Calculated properties

Crystal; Space group; Case; Theory; Result
Sr2ScPd7P3; I-4m2; neutral P vacancy (4-fold site), 26-atom cell, from the pure elements; DFT (r2SCAN); energy of formation 3.03 eV
iron aluminum silicide Fe₂AlSi; Pm-3m; neutral silicon on the aluminum site (SiAl) (8-fold site), 32-atom cell, from the pure elements; DFT-PBEsol; energy of formation -0.63 eV
TaPt intermetallic; Pmma; neutral missing tantalum atom (VTa) (site 2 of 2), 24-atom cell, Ta-rich; DFT (r2SCAN); energy of formation 2.36 eV
Cl1 Sb1 Se1; P6₃mc; two-dimensional crystal, 1 layer; DFT (LDA); cleaving energy 0.19 J m⁻²